Computed values

Calculations on YSc intermetallic in #51 with r²SCAN yield an unscreened free-carrier plasma energy ħω_p of 2.73 eV, a lowest principal unscreened plasma frequency of 2.14 eV, a ħω of the lowest plasmon of 12.12 eV, a plasmonic figure of merit −ε′/ε″ at 633 nm of 0.00, a total solar absorptance of an opaque surface of 45 % and a visible transmittance T_vis at a film thickness of 10 nm of 25 %. Calculations on francium sodium iodide (Fr2NaI) in #123 with r²SCAN+rVV10 yield an unscreened free-carrier plasma energy ħω_p of 1.95 eV, a lowest principal unscreened plasma frequency of 1.61 eV, a ħω of the lowest plasmon of 2.08 eV, an above-plasmon transparency window width of 2.88 eV, a plasmonic figure of merit −ε′/ε″ at 633 nm of 1.2 and a total solar absorptance of an opaque surface of 56 %. Calculations on TiNbVZn intermetallic in #99 with r²SCAN yield an unscreened free-carrier plasma energy ħω_p of 3.12 eV, a lowest principal unscreened plasma frequency of 2.70 eV, a ħω of the lowest plasmon of 17.59 eV, a total solar absorptance of an opaque surface of 41 %, a visible transmittance T_vis at a film thickness of 10 nm of 21 % and a hyperbolic bandwidth of 0.00 eV. Calculations on VNi4Ru intermetallic in #63 with r²SCAN yield an unscreened free-carrier plasma energy ħω_p of 3.67 eV, a lowest principal unscreened plasma frequency of 3.45 eV, a ħω of the lowest plasmon of 11.19 eV, a plasmonic figure of merit −ε′/ε″ at 633 nm of 0.24, a total solar absorptance of an opaque surface of 30 % and a visible transmittance T_vis at a film thickness of 10 nm of 9 %. Calculations on Ni3Zn4 in R-3m with r²SCAN yield an unscreened free-carrier plasma energy ħω_p of 5.88 eV, a lowest principal unscreened plasma frequency of 5.59 eV, a ħω of the lowest plasmon of 13.66 eV, a plasmonic figure of merit −ε′/ε″ at 633 nm of 0.59, a total solar absorptance of an opaque surface of 34 % and a visible transmittance T_vis at a film thickness of 10 nm of 37 %. With r²SCAN, we obtain for Mg5In2Al intermetallic in #139 an unscreened free-carrier plasma energy ħω_p of 7.74 eV, a lowest principal unscreened plasma frequency of 7.27 eV, a ħω of the lowest plasmon of 11.77 eV, a plasmonic figure of merit −ε′/ε″ at 633 nm of 1.8, a total solar absorptance of an opaque surface of 15 % and a visible transmittance T_vis at a film thickness of 10 nm of 15 %. With r²SCAN, we obtain for Fe5Al4 intermetallic in #139 an unscreened free-carrier plasma energy ħω_p of 5.02 eV, a lowest principal unscreened plasma frequency of 4.76 eV, a ħω of the lowest plasmon of 18.78 eV, a plasmonic figure of merit −ε′/ε″ at 633 nm of 0.13, a total solar absorptance of an opaque surface of 39 % and a visible transmittance T_vis at a film thickness of 10 nm of 26 %. Calculations on yttrium nickel copper germanide (Y2Ni4CuGe3) in #115 with r²SCAN yield an unscreened free-carrier plasma energy ħω_p of 4.19 eV, a lowest principal unscreened plasma frequency of 3.61 eV, a ħω of the lowest plasmon of 16.01 eV, a plasmonic figure of merit −ε′/ε″ at 633 nm of 0.27, a total solar absorptance of an opaque surface of 41 % and a visible transmittance T_vis at a film thickness of 10 nm of 33 %.